Computed values

1. K2NbF7 (P21/c, no. 14): r²SCAN bulk-to-shear modulus ratio 2.00, longitudinal sound velocity 3.76 km/s, transverse wave speed cT 2.06 km/s, average sound speed v_avg 2.30 km/s, characteristic Debye temperature Θ 274 K, theoretical minimum κL 0.70 W/(m K)
2. Rb2Cu3F8 (C2/m, no. 12): r²SCAN formation energy per atom -2.18 eV atom⁻¹
3. Cu3Au3Ga (P63/m): r²SCAN average volume per atom 14.7 Å3/atom
4. Bi2MgZrO6 (R3, no. 146): r²SCAN electron occupation of the 6s subshell per bismuth atom 1.8, band center ε_6s − E_VBM of occupied Bi states -8.11 eV, electron occupation of the 6p subshell per bismuth atom 1.3, band center ε_6p − E_VBM of occupied Bi states -3.44 eV, electron occupation of the 4d subshell per zirconium atom 1.8, band center ε_4d − E_VBM of occupied Zr states -3.23 eV